Computed values

At the DFT (LDA) level, θ-CuGa₂ (biaxially strained by +3% in the (001) plane) shows a lowest optical phonon at the zone centre (negative if imaginary) of 74.09 cm⁻¹.
At the DFT-PBEsol level, zincblende boron monophosphide (F4̄3m) (-4.5% biaxial (111) strain at constant perpendicular cell length) shows a lowest optical phonon at the zone centre (negative if imaginary) of 863.3 cm⁻¹, a mean electronic relative permittivity of 9.395, a long-wavelength refractive index (mean over directions) of 3.065 and a birefringence (extraordinary less ordinary index) of 0.058. Measurements on unstrained BP (zinc-blende, F-43m) find an electronic permittivity of 8.2. Measurements on unstrained BP (zincblende, F-43m) find a refractive index of 3.1 (visible range).
At the PW91 level, Bi5Sb3 (R3m) shows a lowest optical phonon at the zone centre (negative if imaginary) of 27.56 cm⁻¹.
According to SevenNet-0 (machine-learned potential), YbMg₂Bi₂ (P3̄m1) (biaxially strained by +2.4% in the (0001) plane) has a lowest optical phonon at the zone centre (negative if imaginary) of 45.94 cm⁻¹.